DFT results

crystal	space group	method	result
K₂WO₃S	C2/m, #12	hybrid DFT (HSE06)	theoretical band gap 4.63 eV
K₂NiPuO₆ (potassium nickel plutonium oxide)	I4/mmm, #139	r2SCAN+U	magnitude of the Ni spin magnetic moment with spin-orbit coupling 1.17 μ_B; magnitude of the Pu spin magnetic moment with spin-orbit coupling 1.20 μ_B; net spin moment with SOC 2.01 μB per formula unit
Mg₃Ir₃Ga₂B (magnesium iridium gallium boride)	P-62m, #189	DFT (r2SCAN)	bulk modulus B 152 GPa
HoCr₂Si₂ (holmium chromium silicide)	I4/mmm, #139	DFT (r2SCAN)	R(450 nm) 40 %; R(550 nm) 50 %; R(633 nm) 55 %; R(650 nm) 53 %
Pb₂PoI₂	R-3m, #166	r2SCAN+rVV10	magnitude of the I quadrupole coupling constant 16.1 MHz; position of the highest-frequency peak in the iodine NQR spectrum 4.84 MHz
CsPaB₂O₆	Pmn2₁, #31	DFT (r2SCAN)	⟨q_Bader⟩(Cs) 0.91 e; ⟨q_Bader⟩(Pa) 3.08 e; ⟨q_Bader⟩(B) 2.42 e; ⟨q_Bader⟩(O) -1.47 e
BaGe₇P₁₂	R-3, #148	DFT (r2SCAN)	linear pressure coefficient of E_g 14.7 meV/GPa; theoretical derivative of the band gap with respect to ln V -0.73 eV; theoretical V(∂E_g^dir/∂V) -0.60 eV; B 49.8 GPa
RaBi₂Nb₂O₉ (radium bismuth niobium oxide)	Fmm2, #42	DFT (r2SCAN)	EFG tensor eigenvalue V_zz for Nb -5.41 ×10²¹ V/m²; η_Q(Nb) 0.88; magnitude of the Nb quadrupole coupling constant 41.9 MHz; position of the highest-frequency peak in the niobium NQR spectrum 6.52 MHz
double perovskite Sr2AlTaO6	Fm-3m	DFT (r2SCAN)	m_e* (DOS) 2.6 m_e; effective density of states at the conduction band edge at room temperature 1e+20 cm^-3; energy distance from the lowest conduction band to the next 0.00 eV; m_h* 1.8 m_e; effective hole mass for density of states calculations 5.1 m_e; effective valence band density of states (300 K) 2.9e+20 cm^-3
Ba₃RuO₆ (barium ruthenium oxide)	C2/m, #12	DFT (r2SCAN)	mean Bader basin volume V_Bader of Ba 23.8 Å3; mean Bader basin volume V_Bader of Ru 9.3 Å3; mean Bader basin volume V_Bader of O 14.4 Å3
CaAg2P4O12	P4/nbm	DFT (r2SCAN)	energy above hull (E_hull) 7 meV atom⁻¹; cohesion energy 5.10 eV/atom; mass per unit volume 3.93 g/cc
Ac₂ZnCoO₆ (actinium zinc cobalt oxide)	R-3, #148	r2SCAN+U	Co–O nearest-neighbor distance 1.89 Å; Zn–O nearest-neighbor distance 2.04 Å; Ac–O nearest-neighbor distance 2.66 Å
Ba₂BiTcO₆ (barium bismuth technetium oxide)	I4/m, #87	DFT (r2SCAN)	magnitude of the Tc spin magnetic moment with spin-orbit coupling 1.09 μ_B
FeInF₃ (iron indium fluoride)	I4/mcm, #140	r2SCAN+U	m_e* 0.44 m_e
C7H4S3	C2/c	r2SCAN+rVV10	C–H nearest-neighbor distance 1.08 Å; C–C nearest-neighbor distance 1.38 Å; C–S nearest-neighbor distance 1.66 Å
Ba2NdAlO5	P21	DFT (r2SCAN)	single-crystal elastic constant C44 25.3 GPa; single-crystal elastic constant C55 47.5 GPa; single-crystal elastic constant C66 51.2 GPa; single-crystal elastic constant C15 -11.3 GPa; single-crystal elastic constant C25 -14.1 GPa; single-crystal elastic constant C35 -3.2 GPa